When Y3Cu4 [Immm] is calculated with MS2, the shear modulus G is 18 GPa and the Young's modulus E is 51 GPa.
When Y4Rh7Ge6 [Cmmm] is calculated with r2SCAN, the ΔEf is -0.91 eV per atom.
When TaNbGe2As6 [#12] is calculated with r2SCAN+rVV10, the volume is 20.3 Å3/atom.
We ran r2SCAN+U+rVV10 on Cu6ZnO4 [#23] and found that its bulk modulus B0 is 82 GPa.
When FePdSb4 [#10] (double counting: fixed, kelvin: 600) is calculated with PBEsol+DMFT at 600 K with a fixed double counting, paramagnetic, the DMFT bandgap Eg in the PM phase is 0.0 eV, the DMFT mass enhancement is 2.00, the DMFT Sommerfeld coefficient Cel/T per formula unit is 18.0 mJ/(mol K²), the max. long-lived local moment mz (DMFT, PM phase) is 0.70 Bohr magnetons and the largest instantaneous local magnetic moment along one axis from DMFT is 1.75 Bohr magnetons.
When TiVPd2Si2 [P21/m] (double counting: fixed, bands: pbesol, kelvin: 600) is calculated with PBEsol+DMFT at 600 K with a fixed double counting, paramagnetic, the DMFT bandgap Eg in the PM phase is 0.0 eV, the DMFT mass enhancement is 1.67, the DMFT Sommerfeld coefficient Cel/T per formula unit is 20.3 mJ/(mol K²), the max. long-lived local moment mz (DMFT, PM phase) is 0.99 Bohr magnetons and the largest instantaneous local magnetic moment along one axis from DMFT is 2.17 Bohr magnetons.
We ran r2SCAN+rVV10 on LaHfSbO5 [#14] and found that its density ρ is 7.20 g/cm^3, its decomposition energy ΔEd (compound minus competing phases) is 32 meV/atom and its crystal binding energy relative to isolated atoms is 6.61 eV per atom.
We ran PBEsol+DMFT at 600 K with a fixed double counting, paramagnetic on calcium nickel nitride [#131] (double counting: fixed, bands: pbesol, kelvin: 600) and found that its DMFT bandgap Eg in the PM phase is 0.0 eV, its DMFT mass enhancement is 1.73, its DMFT Sommerfeld coefficient Cel/T per formula unit is 5.9 mJ/(mol K²) and its max. long-lived local moment mz (DMFT, PM phase) is 0.24 Bohr magnetons.
When Sr2ZnSiS5 [#14] is calculated with r2SCAN, the volume is 23.7 Å3/atom.
When ZnNiO2 [R-3m] is calculated with r2SCAN+U, the density ρ is 6.86 g/cm^3 and the decomposition energy ΔEd (compound minus competing phases) is 61 meV/atom.
We ran HSE06 on Fe3Sc5O12 [P-6m2] and found that its theoretical lowest direct bandgap is 3.25 eV.
When NiSi3 [I-4m2] (no spin) is calculated with r2SCAN, the density ρ is 3.88 g/cm^3, the crystal binding energy relative to isolated atoms is 4.55 eV per atom and the DOS at the Fermi level is 0.323 per eV per atom.
We ran r2SCAN on KSrNi2Ti8N12 [#12] and found that its ΔEf is -1.34 eV per atom.
When Heusler Fe2VGe is calculated with r2SCAN, the volume is 11.9 Å3/atom.
When Zn2SnSb2Te [#156] is calculated with r2SCAN+rVV10, the bulk modulus B0 is 49 GPa.
When Bi2FeCrO6 [R3] is calculated with r2SCAN+U, the ΔEf is -1.69 eV per atom.